DFT results

compound  symmetry  method  mean distance from the Zn site to its 4 nearest neighbours [Å]
monoclinic Mg$_2$Zn$_5$STe$_6$  Cm, #8  HSE  2.626